First-principles data

[HSE06] ZB gallium monoarsenide, Ga antisite on the As site paired with a S-on-As substitution, charge 0, spin 1/2, about C1 symmetry, nucleus: Ga with 4 Ga at 2.37 to 2.52 Å, part of the defect and with the most spin (remark: sensitive to the k-mesh; the isotropic part lacks core polarization): principal ⁶⁹Ga hyperfine value (smallest in size) = 90.5 MHz, principal ⁶⁹Ga hyperfine value (middle in size) = -143 MHz, principal ⁶⁹Ga hyperfine value (largest in size) = -146 MHz